{"compound": "HfZrVN3", "space_group": "P-3m1", "system": "P-3m1 chemical order, 33% hetero-pairs", "method": "DFT-PBEsol", "remark": "doubtful: it includes the strain energy of another functional's geometry", "E − E(P3m1 ordering) [meV atom⁻¹]": 0.424}
{"compound": "Zn2SeTe", "space_group": "Pmn21", "method": "Stillinger-Weber (force field)", "E − E(P3m1 ordering) [meV atom⁻¹]": -5.728}